Compound & Symmetry & Method & Theoretical lowest direct bandgap [eV] \\
\hline
Hg2Zn4SeTe5 & P3m1 & HSE & 0.584 \\